Simulation summary

Ca5SiAs2 [Ama2] by r²SCAN → formation energy -1.0 eV per atom